Computed values

- α-cristobalite SiO2(101) surface with 4.9 single silanol groups per nm², band of the Si-O stretch of OH bonded to Si (mixed with the motion of the slab's own bonds; the lower in wavenumber of 2 such; one mode per cell) at the reacting site before the step Hf-O-H* + SiMe3(NMe2) → Hf-O-SiMe3* + HNMe2 (earlier: HfCl4 binds at O-H and loses Cl as HCl, then H2O replaces the grafted group's Cl with OH, releasing HCl (three times)), simulation cell of 1.6 nm²: DFT (PBEsol) (remark: such values missed their lab check in r2SCAN+rVV10) harmonic wavenumber 893 cm-1